Computed values

A Cr_Hf center in baddeleyite-type HfO₂ (charge -1, spin 3/2, about C1 symmetry, nucleus: O with 3 Hf at 2.07 to 2.12 Å, 2.75 Å from the atom with the most spin) was studied in r²SCAN on HSE06 geometries (remark: in a test radical the isotropic part was over 25% off the all-electron value), where its isotropic ¹⁷O hyperfine coupling a equals -3.76 MHz and its axial ¹⁷O hyperfine coupling b (A∥ = a + 2b) equals -1.15 MHz.
Within RPA@PBEsol//r²SCAN+rVV10, acetic acid adsorbed on dried amorphous SiO2, with strained, exposed Si and 1.4 free OH per nm² (coverage 0.69 × 10¹⁴ cm⁻², molecular state) (remark: the same calculation in CCSD(T)-corrected RPA+rSE missed its lab check; one small patch, and a learned potential made the glass; the surface is metastable, as it has a lower form; at best metastable, as a reacted form is lower in r2SCAN+rVV10) is found to have an adsorption energy (negative if bound) of -1.29 eV.
an adlayer of Cp on Si-terminated tetragonal MoSi2(112) (cell cross-section 1.65 nm^2) was studied in RPBE//rev-vdW-DF2 (remark: not checked against measurements), where its mean formation energy per adsorbate (0.6 per nm², against CH4(g) and H2(g)) equals 6.48 eV, its mean formation energy per adsorbate (1.2 per nm², against CH4(g) and H2(g)) equals 6.51 eV, its mean formation energy per adsorbate (1.8 per nm², against CH4(g) and H2(g)) equals 6.57 eV, its mean formation energy per adsorbate (2.4 per nm², against CH4(g) and H2(g)) equals 6.58 eV, its mean formation energy per adsorbate (3.0 per nm², against CH4(g) and H2(g)) equals 6.51 eV and its mean formation energy per adsorbate (3.6 per nm², against CH4(g) and H2(g)) equals 6.62 eV.
Within CCSD(T)//ωB97X-D3(BJ), gaseous [AlF3]2 (name: aluminium trifluoride dimer) is found to have a vertical ionization energy of 15.68 eV and an adiabatic ionization energy of 14.07 eV.
Within HSE06 on r²SCAN+rVV10 geometries, AbC AcB-stacked antiparallel bilayer HfSe₂ (ε_xx = ε_yy = -2%, atomic planes listed from the bottom, A/B/C for anions and a/b/c for cations) (remark: not checked against measurements) is found to have a calculated band gap of 0.9 eV.
Within DD-PBE0, the N_O defect in a-In-Zn-O (In/Zn = 2/1) (4-fold O site, pre-defect distances 2.07/2.10 Å to Zn and 2.17/2.32 Å to In) (remark: a learned potential made the glass; not checked against measurements, and a related check on crystals missed; a single hole may be bound too weakly; one site in one model) is found to have a transition level below conduction band (+1/0) of 0.65 eV, a transition level below conduction band (0/-1) of 0.67 eV, a transition level above valence band (+1/0) of 1.89 eV and a transition level above valence band (0/-1) of 1.88 eV.
Al:ZrO₂, monoclinic P21/c, with Al on 6.25% of cation sites, compensating V_O on 1.56% and uncompensated V_O on 1.56% of O sites (zero stress, one Zr₃₀Al₂O₆₂ special quasirandom structure (SQS)) was studied in r2SCAN meta-GGA (remark: not checked against measurements), where its mean static permittivity (at fixed strain) equals 19.2, its mean optical permittivity equals 4.92, its lowest principal static permittivity (at fixed strain) equals 16.1, its middle principal static permittivity (at fixed strain) equals 19.8 and its highest principal static permittivity (at fixed strain) equals 21.8.
Within rev-vdW-DF2, a 4-layer stack of WSe2 in AbA CaC AbA BaB stacking (sites lettered from the bottom, anions in capitals) (remark: not checked against measurements) is found to have a spacing between the facing atomic planes of layers 1 and 2 (from the bottom) of 3.185 Å, a spacing between the facing atomic planes of layers 2 and 3 (from the bottom) of 3.185 Å and a spacing between the facing atomic planes of layers 3 and 4 (from the bottom) of 3.175 Å.
Within ωB97M(2) with measured sublimation enthalpies and rev-vdW-DF2's formation energy of the solid, the reaction Cu(hfac)(vtms)(g) + 3/2 [Al(N(CH3)2)3]2(g) + 7/2 H2(g) → CuAl2(s) + Al(N(CH3)2)2(hfac)(g) + vtms(g) + 7 HN(CH3)2(g) (hfac: hexafluoroacetylacetonate, vtms: vinyltrimethylsilane, SiC5H12) (remark: the same calculation in ωB97M-V missed its lab check) is found to have a reaction enthalpy at 298 K of 3.37 eV.
N replacing O near the interface of an amorphous Al₂O₃ layer on amorphous InGaZnO₄ (2.5 Å deep in a-InGaZnO₄, measured from interface 1) was studied in r2SCAN meta-GGA (remark: one site in one model; the glass itself may hold the carrier; includes a wider rearrangement of the stack; the same calculation in HSE06 missed its lab check), where its transition level above valence band of amorphous InGaZnO4 (+1/-1) equals 0.92 eV.
Within HSE06 hybrid DFT, O vacancy close to the GaN(1-100)/SiO₂ interface (at a depth of 3.5 Å in amorphous SiO₂ from interface 2, 2-fold coordinated by Si) (remark: one site in one model; a metastable level; this method missed its lab check; includes rebonding) is found to have a vertical level above valence band of GaN (charge +1 to +2) of 0.15 eV, a relaxation energy after the vertical transition (charge +1 to +2) of 2.49 eV and a mass-weighted displacement ΔQ between the charge states (+2/+1) of 14.0 amu^½ Å.
Within HSE06 hybrid DFT, the (Li_Zn + W_In) complex in InGaZnO₄ (space group P2/m, monoclinic) (cations ordered, energetically most favourable configuration at each charge) (remark: the supercell may bias an open shell's anisotropy; not checked against measurements) is found to have a slope of the formation energy with tensile biaxial strain in the (001) plane (charge 0) of 45 meV/% and a slope of the formation energy with tensile strain under uniaxial stress along [100] (charge 0) of -4 meV/%.
The reaction O-H* + Zr(NEtMe)4 → O-Zr(NEtMe)3* + HNEtMe (first ligand exchange) on hydroxylated α-Al₂O₃ substrate, (0001) face, bridging OH site density 15.3 nm⁻² (periodic surface cell, 1.37 nm²) was studied in r²SCAN+rVV10 (remark: other bonds change too), where its length of the new Zr-O bond in the product equals 2.03 Å.
Within r²SCAN ΔSCF, the nearest metal to an H on metal at an O vacancy holding one H (charge +1) in In₂O₃ (amorphous) (remark: not checked against measurements; a learned potential made the glass; without the cell's charged background, about 0.2 eV higher per unit of positive charge; some sites include a lasting rearrangement of the glass) is found to have a core-level In 3d binding-energy shift (relative to its element's mean in the defect-free film, mean over 12 sites where that is In) of 0.23 eV, a core-level In 3d binding-energy shift (relative to its element's mean in the defect-free film, lowest of 12 sites where that is In) of -0.16 eV, a core-level In 3d binding-energy shift (relative to its element's mean in the defect-free film, highest of 12 sites where that is In) of 0.56 eV, a core-level In 3d binding-energy shift (relative to its element's mean in the defect-free film, mean over the 5 sites where it's bonded to 4 O and 1 H) of 0.29 eV and a core-level In 3d binding-energy shift (relative to its element's mean in the defect-free film, mean over the 7 sites where it's bonded to 5 O and 1 H) of 0.18 eV.
Within LDA on r²SCAN+rVV10 geometries, Zr in place of Ga at the 180° domain wall on (10-10) in wurtzite GaN (the zigzag inversion boundary IDB*, charge +1, one defect per 99 Å² of wall, wall moving held flat) (remark: not checked against measurements; uncorrected for its images' field, which can attract the wall) is found to have a barrier for the wall to step through the defect (easier direction) of 2.981 eV, a barrier for the wall to step through the defect (harder direction) of 3.004 eV, a highest overall climb for the wall to pass the defect (easier direction) of 3.554 eV and a highest overall climb for the wall to pass the defect (harder direction) of 3.594 eV.
Within transition-state theory on optB88-vdW//r²SCAN+rVV10, the reaction MoO2Cl2 → MoO2Cl* + Cl* at a full inhibitor layer of 3-hexyne (bound by hexyne → C6H9* + ½ H2; 3.3 per nm²), less one molecule per cell, on clean Mo(110) surface (in-plane cell area 1.54 nm², pressure of the gas 10 Pa) (remark: not checked against measurements; an unconfirmed saddle; with estimated vibrations) is found to have a Arrhenius activation energy of the reaction from the adsorbed state (400 °C) of 0.55 eV, a log10 of the rate constant of the reaction from the adsorbed state in s⁻¹ (400 °C) of 9.1 and a log10 of the forward rate per site in s⁻¹, ignoring the reverse reaction (400 °C) of 4.2.